Simulation summary

reaction Ru(Me-amd)2(CO)2* → Ru(CH3NC(CH3)NCH2)(Me-amd)(CO)2* + H* on Ru(0001) precovered with 15.7 Zn per nm², 1.59 nm² cell, Me-amd: N,N'-dimethylacetamidinate; harmonic transition-state theory on RPBE//rev-vdW-DF2 (remark: may be too fast, as any rise to the separated fragments isn't counted; the reactant is unbound in this method, so this means little); log10 of the forward rate constant in s⁻¹ (200 °C): -1.3; log10 of the forward rate constant in s⁻¹ (300 °C): 1.1; log10 of the forward rate constant in s⁻¹ (400 °C): 2.8
cyclo[CCHCH2CHCHCHCHCH](ads) → cyclo[CCCH2CHCHCHCHCH](ads) + H(ads) over Al/Cu-terminated θ-CuAl2(101); harmonic transition-state theory on rev-vdW-DF2 (remark: this method missed its lab check on barriers); log10 of the forward rate constant in s⁻¹ (200 °C): 2.8; log10 of the forward rate constant in s⁻¹ (300 °C): 4.6; log10 of the forward rate constant in s⁻¹ (400 °C): 5.9; log10 of the backward rate constant in s⁻¹ (300 °C, per site at unit coverages): 4.6